Computed values

Formula  Space group  Functional  Result
I2Cl  C2, No. 5  r2SCAN+rVV10  I–Cl nearest-neighbor distance 2.56 Å; dNN(I–I) 2.85 Å
BaPd4Pt  Cmmm, No. 65  r2SCAN meta-GGA  Pd–Pt nearest-neighbor distance 2.68 Å; dNN(Pd–Pd) 2.72 Å; Ba–Pd nearest-neighbor distance 3.19 Å
Sc3IrAg  Cmcm, No. 63  r2SCAN meta-GGA  Sc–Ag nearest-neighbor distance 2.84 Å; Sc–Ir nearest-neighbor distance 2.85 Å
Nb2PtAl  P4/mmm, No. 123  r2SCAN meta-GGA  dNN(Nb–Nb) 2.72 Å; Pt–Al nearest-neighbor distance 2.72 Å
PbCuOsO5  C2/c, No. 15  r2SCAN meta-GGA  Os–O nearest-neighbor distance 1.83 Å; Cu–O nearest-neighbor distance 1.92 Å; Pb–O nearest-neighbor distance 2.42 Å
ScPd5Ga2  I4/mmm, No. 139  r2SCAN meta-GGA  Pd–Ga nearest-neighbor distance 2.57 Å; Sc–Pd nearest-neighbor distance 2.86 Å
Te3Se  Im-3m, No. 229  r2SCAN+rVV10  Te–Se nearest-neighbor distance 3.08 Å; dNN(Te–Te) 3.08 Å
EuPd2Sb2  P4/nmm, No. 129  r2SCAN meta-GGA  Pd–Sb nearest-neighbor distance 2.61 Å; Eu–Pd nearest-neighbor distance 3.47 Å
Rb2SiCl5F  I4mm, No. 107  r2SCAN+rVV10  Si–F nearest-neighbor distance 1.65 Å; Si–Cl nearest-neighbor distance 2.22 Å; Rb–Cl nearest-neighbor distance 3.39 Å
Ni2O(SO4)  I41/amd, No. 141  r2SCAN+U  S–O nearest-neighbor distance 1.48 Å; Ni–O nearest-neighbor distance 2.01 Å
Cs2LaNp3O12  R-3m, No. 166  r2SCAN meta-GGA  Np–O nearest-neighbor distance 1.92 Å; La–O nearest-neighbor distance 2.43 Å; Cs–O nearest-neighbor distance 3.31 Å
Sc2Zn4Al3  Cmce  r2SCAN meta-GGA  Zn–Al nearest-neighbor distance 2.51 Å; Sc–Zn nearest-neighbor distance 2.96 Å
HfZrTiNi3PdAs4  Pm, No. 6  r2SCAN meta-GGA  Ni–As nearest-neighbor distance 2.38 Å; Pd–As nearest-neighbor distance 2.47 Å; Ti–As nearest-neighbor distance 2.49 Å; Hf–As nearest-neighbor distance 2.69 Å; Zr–As nearest-neighbor distance 2.74 Å
AlTa3(PO4)6  R3, No. 146  r2SCAN meta-GGA  P–O nearest-neighbor distance 1.48 Å; Al–O nearest-neighbor distance 1.87 Å; Ta–O nearest-neighbor distance 1.94 Å
Pb10O4(BO3)3I3  Cc, No. 9  r2SCAN meta-GGA  B–O nearest-neighbor distance 1.36 Å; Pb–O nearest-neighbor distance 2.21 Å; Pb–I nearest-neighbor distance 3.47 Å
Y6Ru5Cu  Cmmm, No. 65  r2SCAN meta-GGA  Y–Ru nearest-neighbor distance 2.92 Å; Y–Cu nearest-neighbor distance 2.97 Å
Zr2Ta3W  R-3m  r2SCAN meta-GGA  Ta–W nearest-neighbor distance 2.70 Å; Zr–Ta nearest-neighbor distance 3.14 Å
Cs2KTiBr6  Immm, No. 71  r2SCAN+U+rVV10  Ti–Br nearest-neighbor distance 2.58 Å; K–Br nearest-neighbor distance 3.05 Å; Cs–Br nearest-neighbor distance 3.97 Å
Zr4NbNi4P4  I4/m, No. 87  r2SCAN meta-GGA  Ni–P nearest-neighbor distance 2.26 Å; Zr–P nearest-neighbor distance 2.69 Å; Nb–P nearest-neighbor distance 2.72 Å
ZrTi6Sn6  P6/mmm, No. 191  r2SCAN meta-GGA  dNN(Ti–Ti) 2.83 Å; Ti–Sn nearest-neighbor distance 2.87 Å; Zr–Sn nearest-neighbor distance 2.99 Å
Ba2CdO2I2  C2/m, No. 12  r2SCAN+rVV10  Cd–O nearest-neighbor distance 2.05 Å; Ba–O nearest-neighbor distance 2.57 Å; Cd–I nearest-neighbor distance 3.35 Å
Cu3Al  P4/mmm, No. 123  r2SCAN meta-GGA  dNN(Cu–Cu) 2.49 Å; Cu–Al nearest-neighbor distance 2.53 Å
C10H21NO3  P21, No. 4  r2SCAN+rVV10  H–O nearest-neighbor distance 0.98 Å; C–H nearest-neighbor distance 1.09 Å; O–N nearest-neighbor distance 1.38 Å
Ce4AsTe3  I4/mmm  r2SCAN+rVV10  Ce–As nearest-neighbor distance 2.99 Å; Ce–Te nearest-neighbor distance 3.17 Å